crystal; symmetry; functional; volume [Å³/atom]
ordered LiIn0.125Ga0.875Te2; P-4; r²SCAN+rVV10; 29.9